r2SCAN meta-GGA predicts that PtOsO4 (Cmmm, #65) has a cell volume per atom of 10.9 Å^3/atom.
r2SCAN meta-GGA gives LiAlSi (F-43m) a calculated density of 1.99 g/cm³, an E_compound − E_competing phases of -102 meV/atom and an atomisation energy per atom of 3.53 eV/atom.
r2SCAN+D4 gives CuHgSI (Pmc21) a magnetization M of 0.00 μ_B/atom.
r2SCAN+rVV10 predicts that KSn2Sb2 (R-3m, #166) has a calculated density of 5.21 g/cm³, an E_compound − E_competing phases of 23 meV/atom, an atomisation energy per atom of 2.95 eV/atom and a density of states at the Fermi energy of 0.44 per eV per atom.
r2SCAN+rVV10 predicts that ScTaN2 (P63/mmc, #194) has a cell volume per atom of 10.7 Å^3/atom.
r2SCAN meta-GGA predicts that antiperovskite Y3TlC has a calculated bandgap energy of 0.00 eV.
HSE06+D3 gives MgSb2Po2I4 (P3m1, #156) a cell volume per atom of 34.5 Å^3/atom.
GGA-PBEsol gives LaHoO2Te (P4/mmm, #123) a calculated density of 7.74 g/cm³.
r2SCAN meta-GGA predicts that Sc3OsC4 (Immm, #71) has a calculated density of 6.72 g/cm³, an E_compound − E_competing phases of 2 meV/atom, an atomisation energy per atom of 6.88 eV/atom and a density of states at the Fermi energy of 0.28 per eV per atom.
r2SCAN meta-GGA gives LaMgRh2 (Fm-3m, #225) a cell volume per atom of 19.0 Å^3/atom.
r2SCAN+rVV10 gives NaPbBi (Cmmm) an E_compound − E_competing phases of 19 meV/atom and a density of states at the Fermi energy of 0.38 per eV per atom.
rev-vdW-DF2 gives CsHgScI6 (P2/m) a calculated density of 4.80 g/cm³.
r2SCAN+rVV10, from the Fermi surface gives PrPdIn (P-62m) a mean plasma energy ħω_p of 3.49 eV.
r2SCAN+rVV10 predicts that SnP2S6 (Fdd2) has a cell volume per atom of 25.7 Å^3/atom.
HSE06 hybrid DFT gives Ba2LaTaO6 (R-3, #148) a calculated bandgap energy of 5.19 eV.
r2SCAN meta-GGA predicts that Te2Se (C2, #5) has a calculated E_P at the smallest direct gap of 1.93 eV.